formula & symmetry & method & result \\
\hline
intermetallic ScMg$_2$Au$_4$Zn & R$\bar{3}$m, no. 166 & DFT (r2SCAN) & reflectance (450 nm) 64 %; reflectance (550 nm) 65 %; reflectance (633 nm) 69 %; reflectance (650 nm) 70 % \\
intermetallic Sm$_2$Cu$_2$In & P4/mbm, no. 127 & DFT (r2SCAN) & width of hyperbolic range 0.00 eV; mean interband ε2 from 800 to 2500 nm 34 \\
strontium zinc bismuth antimonide Sr$_2$ZnBiSb & Cmc2$_1$, no. 36 & r2SCAN + spin-orbit coupling & valence spin splitting 28 meV; valence spin splitting coefficient α 1.1 eV Å; conduction spin splitting 30 meV; conduction spin splitting coefficient α 1.4 eV Å \\
NdAgP$_4$O$_{12}$ & P2$_1$/c, no. 14 & DFT (r2SCAN) & electron density of states mass 0.62 m_e; effective density of conduction states at 300 K 1.2e+19 per cm³; distance to the next conduction band 0.46 eV; hole density of states mass 22 m_e; effective density of valence states at 300 K 2.6e+21 per cm³; distance to the next valence band 0.00 eV \\
VAsP & C2/m, no. 12 & DFT (r2SCAN) & permittivity at 633 nm (ε1) 20; permittivity at 633 nm (ε2) 17 \\
LiMnO$_4$·3H$_2$O & P6$_3$mc, no. 186 & r2SCAN+rVV10 shifted to the HSE06 gap & refractive index at long wavelengths 1.96; electronic permittivity 3.83; refractive index at 589 nm 2.08; birefringence at long wavelengths 0.031; birefringence at 589 nm 0.025; Abbe number 9.2 \\
intermetallic Co$_2$Ir$_3$Pt$_2$ & Cmmm, no. 65 & DFT (r2SCAN) & volume 13.9 Å³/atom \\
cesium lead cerium chloride CsPb₂CeCl₈ & P2/m & r2SCAN+U & volume 35.1 Å³/atom \\